[r2SCAN] Zr4GaSnC2 [P-6m2], neutral Zr-on-Ga antisite, 32-atom cell: DOS within ~0.4 eV of EF = 0.407 states/eV per atom